First-principles data

According to r2SCAN, ZnZrF6 (R-3) (+0.8% uniaxial strain along [0001]) has an ε(0) of 7. At the r²SCAN+D3(BJ)-ATM level, α-AuO2F6 (under 2 GPa) shows a magnetization M of 0.1 μ_B/atom. At the PBEsol level, Sn2Ru6Zr3Ge (Immm) shows a longitudinal sound speed in the polycrystalline material of 5.902 km s⁻¹, a transverse wave speed cT in a polycrystalline solid of 3.224 km s⁻¹ and a ΘD (elastic) of 425.6 K. According to PET-MAD-S 1.6 (machine-learned potential), YAu2Ga3 (P6/mmm) has an incompressibility of 98 GPa. According to M05-2X, AlYN2 (C2/m) has a calculated smallest valence-to-conduction band gap at the same k-point of 5.573 eV. According to PET-OMat-S+D3(BJ) (machine-learned potential), YLiCl4 (C2/m) (uniaxial [010] strain of -1%) has a V/N of 24 Å3/atom. According to PBEsol0+SOC, Be2Si2PSb3 (C2) has a calculated smallest valence-to-conduction band gap at the same k-point of 1.687 eV. At the LDA level, AgAuCuZn (Pmmm) shows a V/N of 14 Å3/atom. According to SevenNet-l3i5+D3(BJ) (machine-learned potential), ScPdP (F-43m) (remark: without LO-TO splitting) has a highest-frequency Γ mode without LO–TO splitting of 222 cm⁻¹. According to r2SCAN, Cd3MgS4 (C2/m) (lattice parameters set to MgCd3Se4 values) has a calculated smallest valence-to-conduction band gap at the same k-point of 1.545 eV. At the LDA level, PbPd2Mn (Fm-3m) (remark: without LO-TO splitting) shows a highest-frequency Γ mode without LO–TO splitting of 166 cm⁻¹. According to PBEsol, CrB-type YSi (uniaxial [010] strain of -4.5%) has a frequency of the lowest Γ-point optical mode (negative values denote imaginary frequencies) of 157.1 cm⁻¹.